Calculated properties

According to r2SCAN on r2SCAN+rVV10 geometries, a Zr atom (in C4H13N2OZr; bonded to 2 N and O, and to 3 O of the surface) of the adsorbed product of the step O-Zr(NMe2)3* + H2O → O-Zr(NMe2)2(OH)* + HNMe2 (earlier: Zr(NMe2)4 binds at O-H and loses NMe2 as HNMe2) on hydroxylated (0001) surface of hexagonal La₂O₃ with 10.0 OH groups per nm² (coverage 0.83 per nm²) (remark: one of several forms of this termination; the surface is metastable, as it has a lower form; the product may have lower forms) has a Bader charge of Zr (ground state) of 2.56 e.